{"formula": "Zr₆RuIn", "sg": "R3̄", "case": "neutral vacant ruthenium site, cell size N_atoms = 32", "xc": "r2SCAN+D3(BJ)", "density of states N(E) averaged over approximately EF ± 0.4 eV [states/eV per atom]": 0.952}
{"formula": "CoPt₂Ni₄", "case": "(100)-cut slab, thickness t ≈ 8 Å (ordered-cell indices)", "xc": "DFT-r2SCAN", "net magnetization [μB per atom]": 0.9}
{"formula": "ordered Si₀.₅Sn₀.₅ (001)", "sg": "Pnnm", "case": "10.6 Å film with H-terminated surfaces", "xc": "mBEEF", "computed band gap Eg [eV]": 1.6}
{"formula": "Hf2TaC2N", "sg": "P3m1", "xc": "HSE12s", "computed band gap Eg [eV]": 0.0}
{"formula": "Ba₃Sn₂O₇", "sg": "I4/mmm", "case": "tantalum-for-tin substitution, 1 of 4 replaced", "xc": "DFT-PBEsol", "ΔE_sub [eV]": -3.4}
{"formula": "BaAuGa₂", "sg": "R3̄m", "xc": "DFT-HSE06", "computed band gap Eg [eV]": 0.0}
{"formula": "MnP-type NiGe (110)", "case": "slab thickness = 4.3 Å", "xc": "DFT-PBEsol", "vacuum work function [eV]": 4.8}
{"formula": "ZrSn3S7Se", "sg": "P1", "xc": "rVV10", "a [Å]": 3.748, "b-axis length [Å]": 6.542, "c-axis lattice parameter [Å]": 12.26}
{"formula": "Cd₅ZnSe₃Te₃", "sg": "P3m1", "case": "bismuth-for-tellurium substitution (site 2 of 3), 1 of 9 replaced", "xc": "DFT-PBEsol", "computed energy separation between the highest filled and lowest empty states [eV]": 0.000}
{"formula": "SrV4O10", "sg": "P-1", "xc": "DFT-r2SCAN", "computed max. energy gap near EF [eV]": 1.849, "computed energy separation between the highest filled and lowest empty states [eV]": 0.663}
{"formula": "In3Ga2P4As", "sg": "Cm", "case": "neutral In-on-Ga antisite (site 1 of 2), 30-atom cell, from the pure elements", "xc": "SCAN+rVV10", "remark": "doubtful: it includes the strain energy of another functional's geometry", "formation energy E_f [eV]": 0.1}
{"formula": "Co₄Cu (101)", "sg": "I4/m", "case": "slab thickness = 8.9 Å", "xc": "DFT-r2SCAN", "specific surface energy [J m⁻²]": 2.6}
{"formula": "MnFeCo₂Ni₄", "sg": "P4̄m2", "case": "molybdenum-for-manganese substitution, 1 of 4 replaced", "xc": "DFT-r2SCAN", "ΔE_sub [eV]": 0.8}
{"formula": "In5PAs4", "sg": "I4/mmm", "xc": "DFT-PBEsol", "elastic stiffness constant C33 [GPa]": 157.1, "elastic stiffness constant C44 [GPa]": 19.42, "Poisson's ratio (Voigt–Reuss–Hill average)": 0.302, "isotropic aggregate VP [km/s]": 4.172, "transverse elastic wave velocity in the polycrystal [km/s]": 2.221, "Debye characteristic temperature from elastic data [K]": 263.2}
{"formula": "BaScIrO₆", "sg": "P312", "xc": "DFT-HSE06", "computed band gap Eg [eV]": 0.0}
{"formula": "Ge₄Si₅C₃", "sg": "P3m1", "case": "neutral vacant silicon site (site 2 of 5), 48 atoms per supercell, pure elements as reference", "xc": "DFT-PBEsol", "formation energy E_f [eV]": 3.4}
{"formula": "ScTi₃Fe₈", "sg": "R3m", "case": "manganese-for-iron substitution (site 1 of 4), 1 of 24 replaced", "xc": "DFT-PBEsol", "remark": "doubtful", "ΔE_sub [eV]": 0.2}
{"formula": "LaIrGe", "sg": "P6₃/mmc", "case": "neutral iridium-on-germanium antisite defect, 24 atoms per supercell, pure elements as reference", "xc": "MACE-MPA-0 (machine-learned potential)", "formation energy E_f [eV]": 0.7}
{"formula": "TaMoSe₄", "sg": "Pmma", "xc": "r2SCAN+rVV10+SOC", "computed band gap Eg [eV]": 0.0}
{"formula": "ordered AlAs₀.₅Sb₀.₅ (112̄0)", "sg": "P3m1", "case": "slab thickness = 8.3 Å", "xc": "HSE12", "remark": "doubtful: it includes the strain energy of another functional's geometry", "specific surface energy [J m⁻²]": 0.6}
{"formula": "Mn₅Si", "sg": "P4/mmm", "xc": "DFT (LDA)", "net magnetization [μB per atom]": 0.0}
{"formula": "Hg₂Zn₄SeTe₅", "sg": "P3m1", "case": "gold-for-zinc substitution (site 1 of 4), 1 of 12 replaced", "xc": "DFT-HSE06", "computed energy separation between the highest filled and lowest empty states [eV]": 0.000}
{"formula": "NiAu₂Sn₄", "sg": "C2/m", "xc": "PET-OMat-S (machine-learned potential)", "bulk elastic modulus [GPa]": 73}
{"formula": "tetragonal rutile VO₂ (101)", "case": "slab thickness = 4.8 Å", "observed": "VO2 (P21/c): work function = 4.81 eV", "xc": "DFT-PBEsol", "vacuum work function [eV]": 5.1}
{"formula": "PtPdAg14", "sg": "Amm2", "case": "neutral Ag vacancy (site 5 of 7), 32-atom cell", "xc": "r2SCAN+D3(BJ)-ATM", "density of states N(E) averaged over approximately EF ± 0.4 eV [states/eV per atom]": 0.297}
{"formula": "RbHgBr₃", "sg": "C2/m", "xc": "DFT-r2SCAN", "computed band gap Eg [eV]": 2.6}
{"formula": "ordered InP₀.₅As₀.₅ (110)", "sg": "P4/mmm", "case": "slab thickness = 5.6 Å", "xc": "DFT-r2SCAN", "remark": "doubtful", "density of states N(E) averaged over approximately EF ± 0.2 eV [states/eV per atom]": 0.527}
{"formula": "MnRh₂Ga (110)", "sg": "Fm3̄m", "case": "slab thickness = 10.6 Å", "xc": "WC", "remark": "doubtful: it includes the strain energy of another functional's geometry", "specific surface energy [J m⁻²]": 2.1}
{"formula": "Ga₆As₅Sb", "sg": "P3m1", "case": "neutral vacant arsenic site (site 2 of 5), cell size N_atoms = 36", "xc": "DFT-r2SCAN", "remark": "doubtful", "net μ_spin per cell [Bohr magnetons]": 0.500, "highest spin magnetic moment among all atomic sites [Bohr magnetons]": 0.064}
{"formula": "BaCuBiTe₃", "sg": "P1̄", "case": "neutral vacant bismuth site, cell size N_atoms = 36", "xc": "AM05", "remark": "doubtful", "net μ_spin per cell [Bohr magnetons]": 0.001, "highest spin magnetic moment among all atomic sites [Bohr magnetons]": 0.000}
{"formula": "BiSeI (010)", "sg": "Pnma", "case": "slab thickness = 4.2 Å", "observed": "BiSeI (Pnma): ionisation energy = 6.3 eV (approximate; BiOI contamination observed on sample surface)", "xc": "DFT-r2SCAN", "ionization potential (IP) [eV]": 6.3}
{"formula": "Mn3Ga2Al2", "sg": "C2/m", "xc": "DFT-PBEsol", "net magnetization [μB per atom]": 1.0}